Computed values

According to hybrid DFT (HSE06), a (100) slab of Hg1 Te3 Zn2 (I-4m2, No. 119) (t_film = 6.6 Å) has a computed smallest direct gap of 2.017 eV.
According to hybrid DFT (HSE06), the (100) surface of In4AlP4Sb (I-4m2) (6.3 Å film) (remark: doubtful: it includes the strain energy of another functional's geometry) has a surface energy of 0.68 J/m2.
At the EAM (force field) level, a (100) slab of Fe4 Ni5 (I4/mmm, No. 139) (t_film = 7.5 Å) shows a surface energy of 2.00 J/m2.
At the DFT (r2SCAN) level, Pb6 S6 Se1 Sn4 Te3 (Cm, No. 8) shows a computed band gap of 0.25 eV.